DFT results

With r2SCAN+rVV10//rev-vdW-DF2, we obtain for N2/PtSi(011), Si-terminated, axes b < a < c (remark: the same calculation in rev-vdW-DF2 missed its lab check) an adsorption energy E_ads (negative = bound) of -0.12 eV and an E_form using NH3 gas and H2 gas as references of 1.87 eV.

With r2SCAN ΔSCF on r2SCAN+rVV10 geometries, we obtain for a surface Hf atom (bonded to 6 O, and to F of the adsorbate; 1.6 Å below the adsorbate-free surface's top heavy atom; one of 2 alike) beside intact adsorbed MoF6 on surface-hydroxylated m-HfO2(-111) (2.3 OH_t and 2.3 OH_br per nm²) (coverage 0.76 per nm²) (remark: its lab check passed, but had no case like this; partly dissociated, with a bond stretched by over 18%; less sure for a transition metal in a compound) a ΔBE(Hf 4f7/2) vs. the substrate peak of 0.27 eV, an initial-state term of ΔE_B(Hf 4f7/2) relative to the substrate line of 0.08 eV and a final-state (screening) contribution to the Hf 4f7/2 binding energy shift from the substrate line of 0.19 eV.

Calculations on dissolved Fe in Cu (space group Fm-3m) with r²SCAN (remark: this method missed its lab check on differences between solutes) yield an activation energy for vacancy-mediated diffusion at equilibrium, referenced to the most stable site of 1.93 eV.

Calculations on gaseous CF2Br⁻ (singlet, anion of: bromodifluoromethyl radical) with ωB97X-D3(BJ) yield a distance from the carbon centre to a ligand fluorine atom of 1.345 Å, a C–Br distance of 2.563 Å, an angle Br-C-F of 98 deg and a F–C–F angle of 102 deg.

With r²SCAN, we obtain for H segregant at the Ti-terminated Rh(111)/TiN(111) coincidence interface (most stable site, one solute atom per 1.00 nm², matched at 16:13 surface cells, rotated by 13.9°, TiN strained by -0.4% and -0.4%) (remark: an idealized interface, with no sites tried inside the TiN) a shortest H-Rh distance from the solute of 1.92 Å, a shortest H-Ti distance from the solute of 2.12 Å, a Bader partial charge of the H impurity atom of -0.39 e and a V_Voronoi of the H solute of 8.8 Å³.

With transition-state theory on optB88-vdW//r2SCAN+rVV10, we obtain for the reaction Si2Cl6 → Si2Cl5* + Cl* at a full inhibitor layer of (dimethylamino)trimethylsilane (bound by SiMe3(NMe2) → SiC5H14N* + ½ H2; 2.0 per nm²) on bare W(110) (1.48 nm² cell, gas at 10 Pa) (remark: not checked against measurements; from a constrained structure, not a true saddle; other bonds change too; the inhibitors move aside, over an unknown barrier; the rate leaves out the wait in a deeper state, so may be far too fast; the top may be a constrained point on the way into the layer; with estimated vibrations) a log10 of the net turnover frequency in s⁻¹ at 250 °C, neglecting competing reactions of -9.7, a log10 of the net turnover frequency in s⁻¹ at 400 °C, neglecting competing reactions of -7.7 and a log10 of the net turnover frequency in s⁻¹ at 550 °C, neglecting competing reactions of -6.4.

Calculations on a Zn atom occupying a Ta lattice site in B-Ta2O5 with HSE (remark: not converged with the cell's size; the carriers may be the host's own; a charge may not be stable; the host's gap is unsure) yield an E(3+/2+) - E_VBM of 0.54 eV and an E_CBM - E(3+/2+) of 4.22 eV.

Calculations on Ga/1T-SnS2 monolayer with one upper-face S monovacancy (one Ga atom, no substrate) with r2SCAN+rVV10 (remark: not checked against measurements; from below, a trap on the path costs more to leave) yield a permeation barrier through the sheet from the upper side, relative to the adsorption site where the atom lands of 0.91 eV and a through-sheet diffusion barrier from below, starting at the landing site of 1.08 eV.

Calculations on a w-AlN(0001) capacitor (W(111) electrodes, shorted, V = 0) (8 cation planes thick, bcc W strained to fit the film, abrupt single-domain model, at the interface that the polarization points away from) with r2SCAN+rVV10 (remark: not checked against measurements) yield a distance along the interface normal from the film's last cations to the 1st electrode layer of 2.36 Å, a buckling of the first electrode layer of 0.22 Å, a net Bader charge on the half of the electrode adjacent to the interface of 3.85 e/nm², an average net Bader charge of the outermost N in the film of -2.16 e and a height of the film's outermost N atom relative to its last cation plane of 0.69 Å.

Calculations on isolated hafnium adatom on an unsupported 2H-MoSe2 monolayer with HSE (remark: the same atoms are lower as another defect; such sites, shapes and spins missed their lab check) yield a Bader charge of the Hf atom in charge state +1 of 1.09 e, a total magnetic moment (spin only) in charge state 0 of 2 Bohr magnetons, a nearest-neighbour Hf–Se distance in charge state 0 of 2.40 Å, an elevation of the hafnium atom above the sheet's outer plane of atoms with charge 0 of 0.98 Å, a Bader charge of the Hf atom in charge state 0 of 1.47 e and a total magnetic moment (spin only) in charge state -1 of 1 Bohr magnetons.

With LC-ωPBE-D3(BJ)/SMD//B3LYP-D4 with no outer waters, we obtain for the aqueous equilibrium [TaOF3(OH)(H2O)]⁻ + HF ⇌ [TaF4(OH)2]⁻ + H2O (remark: not checked against measurements, and ωB97M-V/SMD's mean absolute error on binding constants is 8.1 log units) a common logarithm of the reaction equilibrium constant at 25 °C of 11.3.

Calculations on the reaction HfI3* + F* → Hf vacancy + HfFI3(g) at a top Hf atom (originally bonded to 6 F) on HfF4(100) facet (1.52 nm² cell) with r2SCAN+rVV10 (remark: not checked against measurements) yield an energy to desorb the etch product of 2.77 eV.

With ωB97M-V//ωB97X-D3(BJ), we obtain for gaseous InMe(SMe) (name: (methanethiolato)(methyl)indium) (remark: not checked against measurements) an IP_vert of 7.25 eV, an adiabatic ionization energy of 6.32 eV, a vertical electron affinity (VEA) of 1.37 eV, an EA (adiabatic) of 1.86 eV and a VDE (anion) of 2.12 eV.

With r2SCAN+rVV10, we obtain for a supported molybdenum cluster of 6 atoms on uncovered CoSi2(111) (Si-Co-Si trilayer-terminated) (lowest heaped or upright form) a closest Mo···Mo contact within the cluster of 2.34 Å, a shortest bond length to surface Si of 2.38 Å, a q_B(cluster) of 1.64 e, a net Hirshfeld spin moment of the cluster of 0.8 Bohr magnetons and a metal–support adhesion energy of the whole cluster, with the free cluster held in its adsorbed shape (positive if bound) of 20.16 eV.

With ωB97M-V/SMD//B3LYP-D4, we obtain for the wet-etch reaction in which NH3 in water breaks the Si-Si bond of silicon modeled as a Si(OH)3-SiH3 cluster (3 further explicit waters, etchant at 1 mol/L, associative path) (remark: this method missed its lab check) a ΔE_elec of the product complex vs. separated reactants of -140.4 kJ/mol.

With r²SCAN, we obtain for a Cl atom occupying a P lattice site in InP (charge +2) a mean Bader charge per atom for 4 In atoms lying 2.9 Å from the defect center of 0.86 e and a mean Bader charge per atom for 11 P atoms lying 4.2 Å from the defect center of -0.81 e.

Calculations on monoclinic (P21/c) Hf0.5Zr0.5O2 with Si on 6.25% of the cation sites (clamped to the polar phase's (001) plane at +2% biaxial strain, in its own lowest orientation, one quasi-random Hf15Zr15Si2O64 cell) with r2SCAN+rVV10 yield an average transverse effective charge Z*_T of Si of 4.06 e, an average transverse effective charge Z*_T of Hf of 5.14 e, an average transverse effective charge Z*_T of Zr of 5.22 e and an average transverse effective charge Z*_T of O of -2.55 e.

With ωB97M-V//r2SCAN+rVV10 with a CCSD(T) cluster correction, we obtain for the reaction Si-H* + SiH2Cl2 → Si-Cl* + SiH3Cl on Si0.5Ge0.5(100)-(2×1), with one H on each dimer atom (1.22 nm² cell) (remark: r2SCAN+rVV10 missed its lab check on barriers; one random arrangement of the alloy) an E_TS − E(separated reactants) of 1.30 eV.

With harmonic transition-state theory on optB88-vdW//rev-vdW-DF2, we obtain for the decomposition of surface-bound Mo(CH2CHCHCH2) to surface-bound Mo(CH2CHCCH2) and hydrogen adatom on Mo(110) (remark: the same calculation in rev-vdW-DF2 missed its lab check on barriers) a log₁₀ of the forward rate constant k_f (s⁻¹) at 200 °C of 5.1, a log₁₀ of the forward rate constant k_f (s⁻¹) at 300 °C of 6.7 and a log₁₀ of the forward rate constant k_f (s⁻¹) at 400 °C of 7.7.

With HSE, we obtain for a N atom occupying an O lattice site in ZnO (charge 0, spin 1/2, about Cs symmetry, nucleus: Zn with 1 N at 1.96 Å and 3 O at 1.97 to 1.99 Å, 1.96 Å from the atom with the most spin) (remark: its structure isn't quite that of the measured centre) a zinc-67 nuclear quadrupole coupling constant (NQCC) of -8.39 MHz, a quadrupolar asymmetry parameter η_Q of 0.06, a net unpaired spin inside the atomic Voronoi polyhedron of 0.022 electrons, a s-projected spin magnetization within the atom's PAW sphere of -0.003 electrons, a spin-up minus spin-down p occupation in the atom's PAW sphere of 0.003 electrons and an integrated d spin density inside the atomic PAW sphere of 0.023 electrons.

Calculations on the etch step *NH + HBr(g) → Br (held as an anion, near the surface but with no covalent bond to it) + *NH-H (HBr splitting its H-Br bond) on AlN(10-10), with one NH2 on each top Al and one H on each top N (0.93 nm² cell) with r2SCAN+rVV10 (remark: not checked against measurements; other bonds change too) yield an energy of reaction, separated reactants to product of -1.68 eV.

With PBE0-D3(BJ)/SMD//B3LYP-D4 with 12 explicit outer waters, we obtain for the aqueous equilibrium [TaO(OH)3(H2O)2] + C2H5NO2 ⇌ [Ta(C2H4NO2)(OH)4] + 2 H2O (ligand, in any protonation state: acetohydroxamate) (remark: not checked against measurements, and ωB97M-V/SMD's mean absolute error on binding constants is 1.8 log units) a common logarithm of the reaction equilibrium constant at 25 °C of 7.3.

Calculations on the Σ5 (310)[001] symmetric tilt grain boundary in L12 Al3Sc with RPBE (remark: not checked against measurements) yield a GB energy of 0.813 J m⁻².

With r2SCAN+rVV10, we obtain for ferroelectric t-BaTiO3(001) (P4mm) between (001)-oriented platinum plates with no voltage across them (17 cation planes thick, ending in BaO, fcc Pt strained to fit the film, abrupt single-domain model) (remark: not checked against measurements) an out-of-plane zero-field polarization of the structure at the film center of 38.3 μC/cm2, a displacement field D in the middle of the film of 39.0 μC/cm2, an out-of-plane strain at the film center relative to bulk with the same in-plane lattice parameters of 0.4 % and a mean bulk cation–anion polar displacement along the out-of-plane direction of 0.14 Å.